First-principles data

## CoW2(101) surface (I4/mcm, no. 140), slab thickness = 7.4 Å
GGA-PBEsol results
density of electronic states g(E) within roughly 0.2 eV on either side of the Fermi level: 1.101 states/eV per atom

## AgRhSr4(110) surface (C2/c, no. 15), slab thickness = 14.3 Å
r²SCAN results
density of electronic states g(E) within roughly 0.2 eV on either side of the Fermi level: 0.632 states/eV per atom

## TaTiW2(010) surface (Imm2, no. 44), slab thickness = 9.0 Å
LDA results
density of electronic states g(E) within roughly 0.2 eV on either side of the Fermi level: 1.042 states/eV per atom

## C2NbTa(001) surface (I41/amd, no. 141), slab thickness = 8.9 Å
GGA-PBEsol results
density of electronic states g(E) within roughly 0.2 eV on either side of the Fermi level: 0.379 states/eV per atom

## AgAuCoSn2 (P3m1, no. 156)
GGA-PBEsol results
density of electronic states g(E) within roughly 0.2 eV on either side of the Fermi level: 0.460 states/eV per atom
spin polarisation of the electronic states near the Fermi level: -3.55 %
Hill-averaged shear modulus GH: 21.04 GPa
modulus of elasticity (Hill average): 59.30 GPa
elastic constant C11: 138.2 GPa
elastic constant C12: 110.1 GPa

## Ca2CuNi3Si2(11-20) surface (P3m1, no. 156), slab thickness = 6.0 Å
HSE12s results
density of electronic states g(E) within roughly 0.2 eV on either side of the Fermi level: 0.441 states/eV per atom

## ZrNbCAs (P-3m1), (11-20) surface, 5.0 Å film
r²SCAN results
density of electronic states g(E) within roughly 0.2 eV on either side of the Fermi level: 0.530 states/eV per atom

## CuHf4Zn3(110) surface (P4/mmm, no. 123), slab thickness = 9.1 Å
GGA-PBEsol results
density of electronic states g(E) within roughly 0.2 eV on either side of the Fermi level: 1.026 states/eV per atom

## Ta3Al2 (P4/mbm), (100) surface, 10.4 Å film
LDA results
density of electronic states g(E) within roughly 0.2 eV on either side of the Fermi level: 0.732 states/eV per atom

## ScTe3 (Cmcm, no. 63), 2D slab, 1-layer
r2SCAN+D3(BJ) results
density of electronic states g(E) within roughly 0.2 eV on either side of the Fermi level: 0.217 states/eV per atom

## SiTaV (P4/nmm, no. 129)
r2SCAN+SOC results
density of electronic states g(E) within roughly 0.2 eV on either side of the Fermi level: 0.509 states/eV per atom

## BaBi2In4(001) surface (P42/mnm, no. 136), slab thickness = 8.0 Å
LDA results
density of electronic states g(E) within roughly 0.2 eV on either side of the Fermi level: 0.377 states/eV per atom

## Rh2ZnB (Cmcm)
HISS results
density of electronic states g(E) within roughly 0.2 eV on either side of the Fermi level: 0.249 states/eV per atom

## TaW6 (R-3, no. 148)
r²SCAN results
density of electronic states g(E) within roughly 0.2 eV on either side of the Fermi level: 0.349 states/eV per atom

## CuLaRuY(110) surface (F-43m, no. 216), slab thickness = 4.9 Å
WC results
density of electronic states g(E) within roughly 0.2 eV on either side of the Fermi level: 0.756 states/eV per atom

## Sc3Pd2Zn (P4/mmm), (110) surface, 9.3 Å film
r²SCAN results
density of electronic states g(E) within roughly 0.2 eV on either side of the Fermi level: 0.741 states/eV per atom